DFT results

When Ca$_3$Ti$_2$O$_7$ (I4/mmm) is calculated with DFT (r2SCAN), the shear modulus G is 97 GPa and the modulus of elasticity is 244 GPa.
When Ca2YNbO6 (P21/c) is calculated with DFT (r2SCAN), the cell volume per atom is 13.1 Å3/atom.